| Crystal | Symmetry | System | Functional | Result | expt. |
|---|---|---|---|---|---|
| Sc₆InN₇ | No. 12 | - | MACE-MPA-0 (machine-learned potential) | G_Hill 144.4 GPa; Hill-averaged Young's modulus 344.4 GPa | - |
| NbCo₂ | No. 194 | - | DFT (PBEsol) | formation enthalpy -0.20 eV atom⁻¹ | NbCo2 (Fd-3m): formation enthalpy -13.7 kcal/mol, or -0.198 eV/atom (298 K) |
| SnS2 | - | sheet | DFT (PBE) | a 3.699 Å; average nearest-neighbor distance ⟨dNN⟩ 2.598 Å; thickness between the outermost atoms 2.958 Å; shortest Sn–neighbor distance in the first coordination shell 2.598 Å; longest Sn–X distance (X = first-shell neighbor) 2.598 Å | - |
| MnZn | No. 221 | - | MS2 | computed energy gap 0.00 eV | - |